Calculated properties

With DFT-r2SCAN, we obtain for SrHf2F10 [C2/c] a Hf–F nearest-neighbor distance of 1.97 Å and a Sr–F nearest-neighbor distance of 2.47 Å. Calculations on SrGaO2Cl [C2/m] with DFT-r2SCAN yield a Ga–O nearest-neighbor distance of 1.87 Å, a Sr–O nearest-neighbor distance of 2.42 Å and a Sr–Cl nearest-neighbor distance of 2.97 Å. Calculations on Na2MnSiO4(CO3) [P21/m] with r2SCAN+U yield a C–O nearest-neighbor distance of 1.23 Å, a Si–O nearest-neighbor distance of 1.62 Å, a Mn–O nearest-neighbor distance of 1.86 Å and a Na–O nearest-neighbor distance of 2.25 Å. With DFT-r2SCAN, we obtain for Na3H5Se4O16 [P-1] a H–O nearest-neighbor distance of 1.00 Å, a Se–O nearest-neighbor distance of 1.61 Å and a Na–O nearest-neighbor distance of 2.35 Å. Calculations on HfSe3 [Cmcm] with r2SCAN+rVV10 yield a minimum Se–Se interatomic distance of 2.36 Å and a Hf–Se nearest-neighbor distance of 2.71 Å. Calculations on NaLaCdCl6 [P-31c] with r2SCAN+rVV10 yield a Cd–Cl nearest-neighbor distance of 2.64 Å, a La–Cl nearest-neighbor distance of 2.80 Å and a Na–Cl nearest-neighbor distance of 2.81 Å. With DFT-r2SCAN, we obtain for Na2Ag3Zn [R-3m] an Ag–Zn nearest-neighbor distance of 2.71 Å and a Na–Ag nearest-neighbor distance of 3.16 Å. With r2SCAN+rVV10, we obtain for LiClF [P-1] a Li–F nearest-neighbor distance of 1.88 Å and a minimum Cl–Cl interatomic distance of 2.01 Å. Calculations on FrF4 [P21/c] with DFT-r2SCAN yield a minimum F–F interatomic distance of 1.48 Å and a Fr–F nearest-neighbor distance of 2.99 Å. With DFT-r2SCAN, we obtain for Sc6As2P3Te [C2/m] a Sc–P nearest-neighbor distance of 2.59 Å, a Sc–As nearest-neighbor distance of 2.73 Å and a Sc–Te nearest-neighbor distance of 2.88 Å. Calculations on LaAg3 [Cmcm] with DFT-r2SCAN yield a minimum Ag–Ag interatomic distance of 2.83 Å and a La–Ag nearest-neighbor distance of 3.10 Å. With DFT-r2SCAN, we obtain for Cs3PbCd2F9 [P-3m1] a Cd–F nearest-neighbor distance of 2.22 Å, a Pb–F nearest-neighbor distance of 2.42 Å and a Cs–F nearest-neighbor distance of 3.22 Å. Calculations on La5Ge3Se [P63/mcm] with DFT-r2SCAN yield a La–Se nearest-neighbor distance of 2.98 Å and a La–Ge nearest-neighbor distance of 3.19 Å. Calculations on LaZnGa3 [I-4m2] with DFT-r2SCAN yield a minimum Ga–Ga interatomic distance of 2.48 Å, a Zn–Ga nearest-neighbor distance of 2.57 Å and a La–Ga nearest-neighbor distance of 3.32 Å. With r2SCAN+rVV10, we obtain for Cs2SrZn2Se4 [C2/m] a Zn–Se nearest-neighbor distance of 2.39 Å, a Sr–Se nearest-neighbor distance of 3.05 Å and a Cs–Se nearest-neighbor distance of 3.58 Å. With DFT-r2SCAN, we obtain for PdAg2Au2 [P-1] a Pd–Au nearest-neighbor distance of 2.80 Å and an Ag–Au nearest-neighbor distance of 2.83 Å. With r2SCAN+U, we obtain for CdMnPuO6 [P-31c] a Mn–O nearest-neighbor distance of 1.91 Å, a Pu–O nearest-neighbor distance of 2.06 Å and a Cd–O nearest-neighbor distance of 2.31 Å. Calculations on VCrIr2 [P4/mmm] with DFT-r2SCAN yield a Cr–Ir nearest-neighbor distance of 2.65 Å and a V–Ir nearest-neighbor distance of 2.65 Å. With DFT-r2SCAN, we obtain for Sc8MgC4 [C2/m] a Sc–C nearest-neighbor distance of 2.27 Å and a Sc–Mg nearest-neighbor distance of 3.34 Å. Calculations on CaFeN3 [Cmcm] with DFT-r2SCAN yield a minimum N–N interatomic distance of 1.22 Å, a Fe–N nearest-neighbor distance of 1.81 Å and a Ca–N nearest-neighbor distance of 2.49 Å. With DFT-r2SCAN, we obtain for Sr2NiRh3Sn4 [P-4m2] a Ni–Sn nearest-neighbor distance of 2.60 Å, a Rh–Sn nearest-neighbor distance of 2.60 Å and a Sr–Ni nearest-neighbor distance of 3.41 Å. Calculations on La3Pd3Sb4 [I-43d] with r2SCAN+rVV10 yield a Pd–Sb nearest-neighbor distance of 2.78 Å and a La–Pd nearest-neighbor distance of 3.06 Å. With r2SCAN+U, we obtain for Na2InVF8 [Cmmm] a V–F nearest-neighbor distance of 1.88 Å, an In–F nearest-neighbor distance of 2.01 Å and a Na–F nearest-neighbor distance of 2.23 Å. Calculations on K2Hg2CdTe4 [C2/m] with r2SCAN+rVV10 yield a Hg–Te nearest-neighbor distance of 2.78 Å, a Cd–Te nearest-neighbor distance of 2.98 Å and a K–Te nearest-neighbor distance of 3.58 Å. With r2SCAN+rVV10, we obtain for NbRhTe2 [P21/c] a Rh–Te nearest-neighbor distance of 2.60 Å and a Rh–Nb nearest-neighbor distance of 2.73 Å. Calculations on Ca2Cu3Ga [P63/mmc] with DFT-r2SCAN yield a Cu–Ga nearest-neighbor distance of 2.63 Å and a Ca–Cu nearest-neighbor distance of 3.05 Å. Calculations on GaSb3Se6 [Cmc21] with r2SCAN+rVV10 yield a Ga–Se nearest-neighbor distance of 2.39 Å and a Sb–Se nearest-neighbor distance of 2.57 Å. With DFT-r2SCAN, we obtain for La11Ni4Al9 [Cmmm] a Ni–Al nearest-neighbor distance of 2.74 Å, a La–Ni nearest-neighbor distance of 2.83 Å and a La–Al nearest-neighbor distance of 3.24 Å. Calculations on Ba2NiPtO6 [P-3m1] with r2SCAN+U yield a Ni–O nearest-neighbor distance of 1.88 Å, a Pt–O nearest-neighbor distance of 2.02 Å and a Ba–O nearest-neighbor distance of 2.84 Å. With r2SCAN+rVV10, we obtain for CsRb2Ba2Br7 [Imm2] a Ba–Br nearest-neighbor distance of 3.12 Å, a Rb–Br nearest-neighbor distance of 3.27 Å and a Cs–Br nearest-neighbor distance of 3.70 Å. With DFT-r2SCAN, we obtain for Ca2RuRhGe2 [P-4m2] a Rh–Ge nearest-neighbor distance of 2.49 Å, a Ru–Ge nearest-neighbor distance of 2.49 Å and a Ca–Ru nearest-neighbor distance of 3.02 Å. With DFT-r2SCAN, we obtain for Sr3Rh4Zn4 [I-43m] a Rh–Zn nearest-neighbor distance of 2.45 Å and a Sr–Zn nearest-neighbor distance of 3.18 Å.